Task: estimate the PET-OMAD-S (machine-learned potential) result for rhombohedral CNNb₂ (R-3m).
Answer: ΔE vs. P4/mmm order -56.58 meV atom⁻¹

Task: estimate the optB88-vdW result for tetragonal Zr₃NbN₄ (zirconium niobium nitride) (I4/mmm) (remark: doubtful: it includes the strain energy of another functional's geometry).
Answer: ΔE vs. P4/mmm order 0.122 meV atom⁻¹

Q: What does r2SCAN+rVV10+SOC give for Sn3PbSeS3 (Immm) (remark: doubtful: it includes the strain energy of another functional's geometry)?
A: The ΔE vs. P4/mmm order is -8.089 meV atom⁻¹.

Task: estimate the HSEsol result for rhombohedral ScAlN₂ (scandium aluminum nitride) (R-3m) (remark: doubtful: it includes the strain energy of another functional's geometry).
Answer: ΔE vs. P4/mmm order -108.7 meV atom⁻¹

Q: What does DFT-PBE give for NiIr (R-3m)?
A: The ΔE vs. P4/mmm order is -18.96 meV atom⁻¹.